## K2HgCoF6 in C2/m
r2SCAN meta-GGA results
net magnetic moment μ: 0.00 μB/atom

## AcSI in P21/c
r2SCAN meta-GGA results
net magnetic moment μ: 0.00 μB/atom

## lead sulphate (PbSO4) in I4_1/a
r2SCAN meta-GGA results
net magnetic moment μ: 0.00 μB/atom

## LuRhZn in Pnma
r2SCAN meta-GGA results
net magnetic moment μ: 0.00 μB/atom

## MoO3 in P1
r2SCAN+rVV10 results
net magnetic moment μ: 0.00 μB/atom

## TlCoMn2O6 in P-31m
r2SCAN meta-GGA results
net magnetic moment μ: 0.00 μB/atom

## Rb2CuSb in Cmcm
HSE06 hybrid DFT results
net magnetic moment μ: 0.00 μB/atom

## Rh2IrPt in P3m1
r2SCAN meta-GGA results
net magnetic moment μ: 0.00 μB/atom